Simulation summary

compound  case  functional  remark  defect level (-1/-2) above EV of a-Si3N4 [eV]
substitutional As at a Si dangling-bond site back-bonded to three N atoms near the SiO2/Si3N4 interface  d_int = 2.0 Å (in a-Si3N4, from interface #1)  hybrid DFT (HSE06)  one site in one model; a metastable level; the defect moves or rebonds away from this site; this method missed its lab check  3.09